Task: estimate the PET-MAD-S 1.6 (machine-learned potential) result for Mg3Zn3S2Se2Te2 [P1, #1].
Answer: shear sound speed (polycrystalline) 2.290 km/s and θD^el 260.2 K

Task: estimate the DFT-r2SCAN result for HfSn5Se12 [C2, #5].
Answer: shear sound speed (polycrystalline) 1.190 km/s and θD^el 119.5 K

Task: estimate the DFT-PBEsol result for IrPtAg2Cu6 [Pm, #6].
Answer: shear sound speed (polycrystalline) 2.347 km/s and θD^el 331.6 K

Q: What does PET-MAD-S 1.6 (machine-learned potential) give for CuAgCd2Ga2Se6 [P1]?
A: The shear sound speed (polycrystalline) is 1.808 km/s and the θD^el is 206.7 K.

Q: What does DFT-r2SCAN give for BaSe2S [Cc] (remark: doubtful: it relaxed to a cell whose proportions differ from the given one's by over 8%)?
A: The shear sound speed (polycrystalline) is 1.521 km/s and the θD^el is 156.5 K.

Q: What does DFT-PBEsol give for Ba4Ra2As3I3 [P-1, #2]?
A: The shear sound speed (polycrystalline) is 1.609 km/s and the θD^el is 154.2 K.

Q: What does MACE-MPA-0 (machine-learned potential) give for BaCdSnO4 [Pmc2_1, #26]?
A: The shear sound speed (polycrystalline) is 2.351 km/s and the θD^el is 308.9 K.

Q: What does DFT-r2SCAN give for Ca4PBr5 [C2/m]?
A: The shear sound speed (polycrystalline) is 2.136 km/s and the θD^el is 225.2 K.

Task: estimate the DFT-PBEsol result for Mo2RhAg [Pmmm, #47].
Answer: shear sound speed (polycrystalline) 3.147 km/s and θD^el 424.7 K

Q: What does PET-OMAD-S (machine-learned potential) give for Zr6Al2GaC3 [C2/m, #12]?
A: The shear sound speed (polycrystalline) is 3.564 km/s and the θD^el is 459.5 K.

Task: estimate the DFT-PBEsol result for Co3GeAl2 [P4/mmm].
Answer: shear sound speed (polycrystalline) 3.440 km/s and θD^el 508.0 K

Task: estimate the DFT-PBEsol result for AcLu3O6 [Cm, #8].
Answer: shear sound speed (polycrystalline) 2.214 km/s and θD^el 307.7 K

Task: estimate the DFT-PBEsol result for Cd3Zn2SeSTe3 [Cm, #8].
Answer: shear sound speed (polycrystalline) 1.780 km/s and θD^el 195.5 K

As measured, BaO (rock salt, Fm-3m) has a transverse speed of sound of 2.436 km/s (single crystal, 298 K, Hill average from single-crystal constants, ultrasonic pulse) and a Debye temperature of 291.6 K (298 K, from elastic constants, Hill average of single-crystal constants).
Task: estimate the DFT-PBEsol result for BaO (barium oxide) [P6_3/m, #176].
Answer: shear sound speed (polycrystalline) 1.337 km/s and θD^el 143.7 K

Task: estimate the HISS result for Na2Ga2OSe3 [C2, #5].
Answer: shear sound speed (polycrystalline) 2.008 km/s and θD^el 238.0 K

Task: estimate the DFT-PBEsol result for RbH2SI [Pmma, #51].
Answer: shear sound speed (polycrystalline) 1.046 km/s and θD^el 111.1 K

Task: estimate the PET-OMAD-S (machine-learned potential) result for SrMg2Zr3N6 [C2/m].
Answer: shear sound speed (polycrystalline) 4.455 km/s and θD^el 633.3 K

Task: estimate the MACE-MPA-0 (machine-learned potential) result for Ga2In2As3Sb [Fmm2, #42].
Answer: shear sound speed (polycrystalline) 2.111 km/s and θD^el 230.7 K

Q: What does DFT-PBEsol give for Rb2Li2CaZnSe4 [C222, #21]?
A: The shear sound speed (polycrystalline) is 1.639 km/s and the θD^el is 182.0 K.

Q: What does DFT-HSE06 give for Fe2Zn2Ge [P-3m1]?
A: The shear sound speed (polycrystalline) is 2.689 km/s and the θD^el is 357.3 K.

Q: What does PET-OMAD-S (machine-learned potential) give for Sc6BiSbPS3 [C2, #5]?
A: The shear sound speed (polycrystalline) is 3.090 km/s and the θD^el is 377.5 K.

Q: What does DFT-PBEsol give for InAl2P2Sb [Cm]?
A: The shear sound speed (polycrystalline) is 2.968 km/s and the θD^el is 338.4 K.

Q: What does PET-MAD-S 1.6 (machine-learned potential) give for Li2InAlSe2S2 [C2, #5]?
A: The shear sound speed (polycrystalline) is 2.460 km/s and the θD^el is 288.6 K.

Task: estimate the DFT-PBEsol result for YCuSe2 [P2/m, #10].
Answer: shear sound speed (polycrystalline) 2.288 km/s and θD^el 270.6 K